DFT results

formula, space group, theory, states at the Fermi level [per eV per atom]
MgRhIn4, I4/mcm, r2SCAN, 0.43